amorphous Al2O3 with 7.2 OH per nm², reaction C6H13S* + H2 → HexSH + H* at a full inhibitor layer of hexanethiol (bound by HexSH + OH* → C6H13S* + H2O; 4.5 per nm²), 1.11 nm² cell by r2SCAN+rVV10 (remark: this method missed its lab check on layers' densities and losses; one patch of a glass that a learned potential made; the slab has a lower form) => transition-state energy relative to the separated reactants 1.71 eV, reaction energy to the fully separated products, referenced to the separated reactants 1.43 eV
fluorinated wurtzite ZnO(10$\bar{1}$0) with 11.9 F/nm², ligand transfer F* + TiCl4 → Cl* + TiFCl3, which hands Cl to a top Zn atom (originally bonded to 4 F and 1 O), lateral cell area of 1.34 nm² by HSE06-D3(BJ)//r2SCAN+rVV10 (remark: r2SCAN+rVV10 missed its lab check on barriers; a higher saddle may lie on the way; a lower path may exist; the barrier may be largely the molecule's release from another site; the saddle covers only part of the step; the surface is metastable, as it has a lower form) => transition-state energy relative to the separated reactants -0.67 eV, reverse barrier from an intermediate 0.91 eV
amorphous SiO$_{2}$ surface bearing 4.1 OH groups per nm², reaction O-[C5H15N2Si]* + Hf(NMe2)4 → O-Hf(NMe2)3* + [C5H15N2Si]NMe2 (Hf(NMe2)4 = tetrakis(dimethylamido)hafnium) at a full inhibitor layer of tris(dimethylamino)(methyl)silane (bound by SiMe(NMe2)3 + H* → SiC5H15N2* + C2H7N; 1.4 per nm²), lateral cell area: 1.45 nm² by rev-vdW-DF2//r2SCAN+rVV10 (remark: not checked against measurements; from a constrained structure, not a true saddle; one patch of a glass that a learned potential made; the slab has a lower form; the true top may be higher) => transition-state energy relative to the separated reactants 0.81 eV, activation energy from the adsorbed state 1.63 eV
amorphous HfO$_{2}$ surface bearing 6.7 OH groups per nm², reaction O-H* + MoCl5 → O-MoCl4* + HCl at a full inhibitor layer of (dimethylamino)trimethylsilane (bound by SiMe3(NMe2) + H* → SiC3H9* + C2H7N; 2.5 per nm²), lateral cell area: 1.19 nm² by HSE06-D3(BJ)//r2SCAN+rVV10 (remark: not checked against measurements; from a constrained structure, not a true saddle; one patch of a glass that a learned potential made) => transition-state energy relative to the separated reactants -0.46 eV, activation energy from the adsorbed state 0.48 eV, TS energy on the inhibited surface relative to that on the uninhibited surface, each at its best site 1.90 eV
bare TiN(100) surface, reaction [C4H10O3Si]H* + MoO2Cl2 → [C4H10O3Si]MoOCl2(OH)* at a full inhibitor layer of butyltrihydroxysilane (bound by Si(nBu)(OH)3 → SiC4H11O3* + ½ H2; 5.6 per nm²), less one molecule per cell,, lateral cell area: 1.78 nm² by rev-vdW-DF2//r2SCAN+rVV10 (remark: not checked against measurements; the top may be a constrained point on the way into the layer) => transition-state energy relative to the separated reactants -0.09 eV
bare W(110), reaction [C4H3N]H* + MoCl5 → [C4H3N]MoCl4* + HCl at a full inhibitor layer of pyrrole (bound by pyrrole → C4H4N* + ½ H2; 4.7 per nm²), 1.48 nm² cell by r2SCAN+rVV10 (remark: not checked against measurements; from a constrained structure, not a true saddle) => transition-state energy relative to the separated reactants -1.16 eV
pristine Cu(111), reaction RuCp2 → C10H9Ru* + H* (by C-H scission; RuCp2 = bis(cyclopentadienyl)ruthenium) at a full inhibitor layer of ethanol (bound by EtOH → C2H5O* + ½ H2; 4.7 per nm²), less one molecule per cell,, lateral cell area: 1.48 nm² by r2SCAN+rVV10 (remark: not checked against measurements; an unconfirmed saddle; the inhibitors move aside, over an unknown barrier) => transition-state energy relative to the separated reactants 0.93 eV, activation energy from the adsorbed state 1.66 eV, TS energy on the inhibited surface relative to that on the uninhibited surface, each at its best site 0.71 eV
pristine Mo(110), reaction [O]* + MoCl5 → Cl* + [O]MoCl4 at a full inhibitor layer of butanoic acid (bound by nPrCOOH → C4H7O* + O* + ½ H2; 3.9 per nm²), lateral cell area: 1.54 nm² by optB88-vdW//r2SCAN+rVV10 (remark: not checked against measurements) => transition-state energy relative to the separated reactants -0.44 eV, energy change of reaction from isolated reactants to adsorbed products -1.48 eV, reaction energy to the fully separated products, referenced to the separated reactants 0.03 eV
amorphous Si$_{3}$N$_{4}$ with surface densities of 4.3 NH$_{2}$ and 4.3 NH per nm², reaction Mo(CO)6 → MoC6O6(NH2)* (in which the surface's Si-N bond parts, with what it took from the surface in brackets) at a full inhibitor layer of methanesulfonic acid (bound by MeSO3H + NH2* → CH3SO3* + NH3; 3.4 per nm²), less one molecule per cell,, lateral cell area: 1.16 nm² by HSE06-D3(BJ)//r2SCAN+rVV10 (remark: not checked against measurements; its edge-sharing tetrahedra may be unusually reactive; one patch of a glass that a learned potential made; the slab has a lower form) => transition-state energy relative to the separated reactants 1.29 eV, activation energy from the adsorbed state 2.06 eV, TS energy on the inhibited surface relative to that on the uninhibited surface, each at its best site 0.41 eV, energy change of reaction from isolated reactants to adsorbed products 0.16 eV
pristine Ru(0001), reaction [C2H3O2]* + MoO2Cl2 → Cl* + [C2H3O2]MoO2Cl* at a full inhibitor layer of acetic acid (bound by AcOH → C2H3O2* + ½ H2; 7.6 per nm²), less one molecule per cell,, lateral cell area: 1.57 nm² by optB88-vdW//r2SCAN+rVV10 (remark: not checked against measurements; the top may be a constrained point on the way into the layer) => transition-state energy relative to the separated reactants -0.58 eV
amorphous Ta2O5 with 4.7 OH per nm², reaction O-H* + MoOCl4 → O-MoCl4(OH)*, 1.27 nm² cell by r2SCAN+rVV10 (remark: this method missed its lab check on barriers; one patch of a glass that a learned potential made; the slab has a lower form) => transition-state energy relative to the separated reactants -0.93 eV
hydroxylated monoclinic ZrO$_{2}$ ($\bar{1}$11) surface with a bridging OH density of 4.5 nm⁻², reaction O-H* + Ru(tmm)(CO)3 → O-Ru(CO)3(tmm·H)* (Ru(tmm)(CO)3 = tricarbonyl(trimethylenemethane)ruthenium) at a full inhibitor layer of bis(dimethylamino)dimethylsilane (bound by SiMe2(NMe2)2 + H* → SiC4H12N* + C2H7N; 2.3 per nm²), lateral cell area: 1.33 nm² by optB88-vdW//r2SCAN+rVV10 (remark: not checked against measurements; from a constrained structure, not a true saddle; other bonds change too; the reference layer relaxed to a lower form) => transition-state energy relative to the separated reactants 4.11 eV, activation energy from the adsorbed state 4.61 eV, TS energy on the inhibited surface relative to that on the uninhibited surface, each at its best site 3.98 eV
bare TiSi$_{2}$ (C54) (001), reaction MoO2Cl2 → MoO2Cl2* (between the inhibitors) at a full inhibitor layer of pyridine (bound by pyridine → C5H4N* + H*; 3.8 per nm²), lateral cell area: 1.57 nm² by rev-vdW-DF2//r2SCAN+rVV10 (remark: not checked against measurements; a lower path may exist; the slab has a lower form; the top may be a constrained point on the way into the layer) => transition-state energy relative to the separated reactants -0.84 eV
SiBCN glass (H atomic fraction 8%, model stoichiometry Si$_{28}$B$_{24}$N$_{54}$C$_{8}$H$_{10}$), reaction B-C + HF → B-F + H-C of one molecule with one B-C bond, search over bonds of this kind, lowest result by rev-vdW-DF2 on r2SCAN+rVV10 geometries (remark: barely checked against measurements; the glass is a bond-switching model; this glass's gap and easiest reactions may be those of defects; probably about 0.2 eV too low, to judge by coupled cluster on molecules; the molecule may have easier ways to react) => TS energy (relative to the isolated molecule and bare glass) 0.12 eV